formula	system	method	remark	result
reaction Zr(MeCp)2* → Zr(cyclo[C(CH3)CHCCHCH])(MeCp)* + H* on Al-terminated D023-ZrAl3(110)	-	harmonic transition-state theory on optB88-vdW//rev-vdW-DF2	the same calculation in rev-vdW-DF2 missed its lab check on barriers; an adsorbate's ring lies on the surface, and has nearly left its metal; the barrier may be too low, as DFT didn't follow the whole path	log10 of the reverse rate constant in s⁻¹ at 300 °C, per site at unit coverages 3.4
a-InGaZnO (In:Ga:Zn = 1:3:2)	O vacancy holding two H (charge +2)	DFT (r2SCAN)	not checked against measurements; a learned potential made the glass; with the core hole its sign may differ; some sites include a lasting rearrangement of the glass	1σ dispersion of the initial-state O 1s binding energy shift among 8 sites, averaged per site over O within 4 Å of the defect excluding hydroxyls, relative to the same atoms without the defect 0.10 eV